Computed values

At the transition-state theory on r²SCAN+rVV10 level, WF6 adsorbed on a full inhibitor layer of acetic acid (bound by AcOH → C2H3O2* + ½ H2; 7.4 per nm²) on W (110), bare (lateral cell area 1.48 nm², under 10 Pa of gas) (remark: not checked against measurements; the adsorbed precursor is ionized, so this holds only at about one per cell; with estimated vibrations) shows a common logarithm of the fraction of sites occupied by the intact molecule at equilibrium at 400 °C, disregarding reactions of -5.1.